According to derived from perturbation theory for the dielectric response (r2SCAN), Rb2Ni3Se4 (space group #69) has a largest principal refractive index of 2.88 and a mean Born effective charge Z* of nickel of 0.02 e.